Relaxed structures from a DFT study of Ga on Al's site next to Mg on Al's site in Al2O3 (R-3c)

They can include metastable forms, forms that only their symmetry keeps from distorting, and reference structures, such as a clean host or a free molecule. Many lattices were held, and may come from another functional. Learned potentials proposed many of the starting structures, and made any amorphous part.

A supercell with the defect (74 Al, 1 Ga, 1 Mg and 114 O atoms, charge -1), relaxed in r2SCAN:
190
Lattice="4.7596 10.9917 -4.3321 7.1393 -9.6178 -4.3321 -11.8989 -1.374 -4.3321" pbc="T T T"
Al 0 0.008 -11.075
Al -0.003 -2.745 -10.59
Al -2.376 1.379 -10.585
Al 2.379 1.374 -10.587
O 1.651 -2.856 -9.751
O -3.105 -5.373 -9.742
O -0.919 -4.116 -9.742
O -3.108 -2.853 -9.747
O -0.728 -1.262 -9.745
O 4.034 -1.266 -9.748
O -3.304 0.003 -9.744
O 1.459 -0.001 -9.746
O 6.217 0.001 -9.747
O -0.728 1.262 -9.741
O 4.031 1.26 -9.741
O -3.112 2.859 -9.741
O 1.652 2.859 -9.742
O -0.923 4.124 -9.738
O -3.111 5.382 -9.742
Al -4.764 -5.493 -8.901
Al -0.005 -5.496 -8.91
Al -2.38 -1.372 -8.905
Al 2.382 -1.371 -8.908
Al 7.137 -1.374 -8.905
Al -4.759 2.745 -8.906
Al 0 2.749 -8.901
Al 4.757 2.747 -8.904
Al -2.374 6.865 -8.905
Al -4.764 -8.229 -8.468
Al -2.382 -4.122 -8.426
Al 2.37 -4.116 -8.423
Al -4.76 0 -8.423
Al 0 0 -8.424
Al 4.761 0 -8.423
Al 9.515 -0.005 -8.418
Al -2.38 4.121 -8.422
Al 2.38 4.121 -8.423
Al -4.747 8.245 -8.421
O -3.833 -9.616 -7.573
O -6.418 -8.354 -7.556
O -1.631 -8.357 -7.557
O -4.033 -6.752 -7.566
O 0.727 -6.755 -7.581
O -6.222 -5.476 -7.555
O -1.461 -5.497 -7.58
O 3.263 -5.47 -7.578
O -4.028 -4.228 -7.579
O 0.718 -4.23 -7.587
O 5.491 -4.226 -7.583
O -6.403 -2.637 -7.583
O -1.653 -2.636 -7.582
O 3.11 -2.632 -7.587
O 7.871 -2.62 -7.583
O -3.838 -1.373 -7.582
O 0.921 -1.378 -7.591
O 5.68 -1.373 -7.581
O 10.442 -1.378 -7.574
O -6.407 -0.11 -7.58
O -1.653 -0.11 -7.583
O 3.113 -0.112 -7.591
O 7.864 -0.106 -7.58
O -4.032 1.484 -7.59
O 0.728 1.485 -7.585
O 5.489 1.484 -7.58
O 10.235 1.472 -7.561
O -6.214 2.745 -7.584
O -1.458 2.749 -7.582
O 3.302 2.745 -7.582
O 8.052 2.749 -7.577
O -4.034 4.014 -7.586
O 0.729 4.01 -7.582
O 5.487 4.008 -7.579
O -6.402 5.612 -7.585
O -1.649 5.607 -7.58
O 3.112 5.606 -7.587
O -3.834 6.869 -7.579
O 0.92 6.872 -7.589
O -6.41 8.137 -7.586
O -1.648 8.131 -7.579
O -4.021 9.727 -7.569
Al -7.136 -6.869 -6.739
Al -2.385 -6.872 -6.74
Al 2.382 -6.86 -6.742
Al 4.762 -2.755 -6.738
Al 9.523 -2.757 -6.74
Al -4.757 -2.748 -6.739
Al -0.002 -2.746 -6.743
Al -7.146 1.375 -6.737
Al -2.383 1.378 -6.738
Al 2.376 1.368 -6.74
Al 7.137 1.376 -6.736
Al -4.757 5.496 -6.738
Al 0.006 5.495 -6.736
Al 4.758 5.493 -6.739
Al -2.377 9.617 -6.736
Al 2.378 -9.613 -6.259
Al -4.76 -5.498 -6.257
Al -0.004 -5.497 -6.261
Al 4.779 -5.51 -6.255
Al -7.139 -1.377 -6.257
Al -2.378 -1.369 -6.257
Al 2.384 -1.382 -6.265
Al 7.142 -1.373 -6.258
Al -9.542 2.737 -6.258
Al -4.767 2.749 -6.264
Al 4.755 2.747 -6.256
Al -2.377 6.866 -6.256
Al 2.383 6.876 -6.263
Al 7.141 6.868 -6.261
Al 0 2.746 -6.248
O 1.663 0.098 -5.45
O 4.024 -9.73 -5.412
O 1.643 -8.134 -5.415
O -0.923 -6.869 -5.412
O 3.818 -6.867 -5.407
O -3.109 -5.606 -5.413
O 1.64 -5.607 -5.411
O 6.375 -5.56 -5.356
O -5.483 -4.01 -5.411
O -0.733 -4.013 -5.418
O 4.03 -4.009 -5.417
O -8.044 -2.76 -5.417
O 1.461 -2.763 -5.433
O -3.3 -2.745 -5.417
O 6.219 -2.737 -5.411
O -10.174 -1.494 -5.394
O -5.488 -1.486 -5.416
O -0.726 -1.49 -5.425
O 4.032 -1.487 -5.418
O -7.855 0.109 -5.409
O -3.12 0.112 -5.426
O 6.411 0.112 -5.416
O -10.396 1.386 -5.358
O -5.682 1.376 -5.416
O -0.927 1.372 -5.422
O 3.844 1.369 -5.418
O -7.867 2.638 -5.416
O -3.127 2.638 -5.442
O 1.659 2.639 -5.424
O 6.407 2.637 -5.417
O -5.497 4.237 -5.424
O -0.728 4.235 -5.415
O 4.032 4.233 -5.417
O -3.304 5.495 -5.417
O 1.466 5.512 -5.442
O 6.22 5.494 -5.416
O -0.729 6.761 -5.416
O 4.036 6.757 -5.422
O 1.64 8.353 -5.418
O 6.414 8.352 -5.414
O 3.806 9.568 -5.4
O 6.362 -8.117 -5.336
Al 4.741 -8.24 -4.554
Al -2.384 -4.122 -4.575
Al 2.384 -4.125 -4.58
Al -9.505 0.021 -4.557
Al -4.763 0.001 -4.574
Al 0.017 -0.008 -4.564
Al 4.762 -0.005 -4.572
Al -2.394 4.112 -4.564
Al 2.376 4.14 -4.566
Al 4.766 8.232 -4.569
Al 2.375 -6.867 -4.094
Al 0 -2.765 -4.1
Al 4.762 -2.75 -4.092
Al -4.761 -2.748 -4.093
Al -7.135 1.377 -4.09
Al -2.393 1.382 -4.095
Al 2.39 1.367 -4.098
Al 0.008 5.501 -4.088
Al 4.768 5.496 -4.092
O 0.923 -4.134 -3.253
O -1.655 -2.864 -3.254
O 3.113 -2.866 -3.251
O 0.755 -1.322 -3.281
O -1.495 -0.016 -3.284
O 3.318 -0.011 -3.254
O 0.772 1.182 -3.32
O -4.05 1.259 -3.253
O -1.77 2.879 -3.283
O 3.116 2.854 -3.251
O 0.999 4.217 -3.285
O 3.109 -5.386 -3.247
O -4.037 -1.265 -3.25
O -6.22 -0.003 -3.248
O 3.149 5.404 -3.245
Mg -0.002 2.759 -2.476
Al -2.385 -1.374 -2.412
Al 2.383 -1.381 -2.417
Ga 0.004 0.036 -1.872
